OFR2 predicts that Nb4CN (space group I-4m2) has a DOS within ~0.2 eV of E_F of 0.778 states/eV per atom.
r²SCAN gives beta-Ga2O3 (space group C2/m) (-1.5% biaxial strain in the (010) plane) a low-frequency dielectric constant of 10.8. Experimentally, unstrained Ga2O3 (C2/m) has a static permittivity of 10.2.
r2SCAN+D3(BJ) predicts that W3MoS3Se5 (space group P3m1) (-2% (0001) biaxial strain) has a softest optical mode frequency at q = 0 (negative if unstable) of 17.11 cm^-1.
PET-OMat-S (machine-learned potential) predicts that Ta3W2 (space group R-3m) has a formation enthalpy of -0.09 eV atom⁻¹.
optB88-vdW predicts that Ag10InSn (space group C2/m) (remark: doubtful: it includes the strain energy of another functional's geometry) has a formation enthalpy of 0.00 eV atom⁻¹.
SCAN+rVV10 gives NiCu3In2 (space group P-3m1) a DOS within ~0.2 eV of E_F of 0.297 states/eV per atom.
r²SCAN gives TiPt4Al3 (space group P4/mmm) a volumetric mass density of 12.76 g/cc, a mean NN distance of 2.690 Å, an a of 4.587 Å, a unit cell dimension c of 5.624 Å and a mean distance d_avg of the 8 nearest atoms from the Pt site of 2.690 Å.
HSE06 gives K2CaMgP2 (space group P-4m2) a computed band gap of 2.29 eV.
TM predicts that In2NAs (space group P3m1) (+3% biaxial strain in the (10-10) plane) has a DOS within ~0.2 eV of E_F of 0.194 states/eV per atom.
r²SCAN predicts that MgCu2Zn2O5 (space group R3m) has a volumetric mass density of 5.200 g/cc, a mean NN distance of 1.943 Å, an a of 3.201 Å, a unit cell dimension c of 39.10 Å and a mean distance d_avg of the 4 nearest atoms from the Cu site of 1.959 Å.
PBEsol gives Ag2ZnPbTe4 (space group I-4) a softest optical mode frequency at q = 0 (negative if unstable) of 30.93 cm^-1.
PBEsol gives GaAl2N3 (space group P-3m1) (+3.6% shear strain between [0001] and [1-100]) an energy difference ΔE with respect to the unstrained lattice of 5.693 meV per atom and a shearing stress (τ) of 5.843 GPa.
mBEEF predicts that Sc3Cu2Al (space group P4/mmm) has a DOS within ~0.4 eV of E_F of 0.621 states/eV per atom.
HSE06 gives SrCaCdAsSb (space group Cmc21) (+2% uniaxial deformation along [100]) a longest center-to-vertex distance in the Sb coordination polyhedron of 3.411 Å and an average transverse strain of -0.649 %.
rev-vdW-DF2 predicts that SO2 (space group Aea2) (at 2 GPa) has a softest optical mode frequency at q = 0 (negative if unstable) of 80.11 cm^-1.
HSE06 gives AgCdSeF (space group P4/nmm) (remark: doubtful: it includes the strain energy of another functional's geometry) a formation enthalpy of -0.97 eV atom⁻¹.